Computed values

| Formula | Case | Method | Remark | Result |
|---|---|---|---|---|
| amorphous-phase InGaZnO4 | O atom (neighbours Ga at 1.83 Å (which has 4 O), Ga at 1.92 Å (4 O), In at 2.28 Å (4 O); 2.8 Å from the defect) at an O vacancy (charge 0; the missing O was bonded to 2 In and 2 Ga; nearest metals In at 1.6 Å, Ga at 2.0 Å, Ga at 2.4 Å, In at 2.6 Å and Zn at 2.9 Å), broadened by 1 eV, energy scale aligned to the experimental peak of ZnO | r2SCAN with a full core hole | not checked against measurements; a learned potential made the glass | absolute height of the 1st of 3 peaks in the oxygen K-edge absorption spectrum 0.74 Mb; maximum cross-section σ_max of O K-edge absorption peak 2 of 3 0.82 Mb; peak absorption cross section σ_peak at the oxygen K edge (3rd peak out of 3) 0.65 Mb |
| amorphous In-Ga-Zn oxide (In:Ga:Zn = 2:1:1) | O atom (of a hydroxyl; neighbours In at 2.18 Å (which has 5 O), In at 2.28 Å (6 O), In at 2.38 Å (5 O); H at 0.977 Å; 0.98 Å from the defect) at interstitial H (charge +1; as a hydroxyl; nearest metals In at 2.6 Å, Ga at 2.6 Å, In at 2.7 Å, Ga at 2.8 Å and In at 2.8 Å), 1 eV broadening, energy scale calibrated to ZnO's measured peak | r2SCAN with a full core hole | not checked against measurements; a learned potential made the glass | absolute height of the 1st of 3 peaks in the oxygen K-edge absorption spectrum 1.37 Mb; maximum cross-section σ_max of O K-edge absorption peak 2 of 3 0.82 Mb; peak absorption cross section σ_peak at the oxygen K edge (3rd peak out of 3) 0.42 Mb |
| amorphous In-Ga-Zn-O (In:Ga:Zn = 4:2:3) | O atom (of a hydroxyl; neighbours Zn at 2.02 Å (which has 4 O), In at 2.21 Å (6 O), Zn at 2.26 Å (5 O); H at 0.970 Å; 0.97 Å from the defect) at interstitial H (charge +1; as a hydroxyl; nearest metals Zn at 2.5 Å, Zn at 2.7 Å, Zn at 2.8 Å, In at 2.9 Å and Ga at 3.6 Å), broadened by 1 eV, energy scale aligned to the experimental peak of ZnO | r2SCAN with a full core hole | not checked against measurements; a learned potential made the glass | absolute height of the 1st of 2 peaks in the oxygen K-edge absorption spectrum 1.38 Mb; maximum cross-section σ_max of O K-edge absorption peak 2 of 2 0.54 Mb |
| amorphous In-Ga-Zn-O (In:Ga:Zn = 1:2:1) | O atom (neighbours Ga at 1.91 Å (which has 5 O), Ga at 1.94 Å (4 O), Zn at 2.04 Å (4 O), In at 2.14 Å (6 O)), defect-free quenched configuration #4, spectral broadening 1 eV, measured ZnO peak used as the energy calibration standard | LAK with a full core hole on r2SCAN geometries | not checked against measurements; a learned potential made the glass | absolute height of the 1st of 3 peaks in the oxygen K-edge absorption spectrum 1.25 Mb; maximum cross-section σ_max of O K-edge absorption peak 2 of 3 0.43 Mb; peak absorption cross section σ_peak at the oxygen K edge (3rd peak out of 3) 0.42 Mb |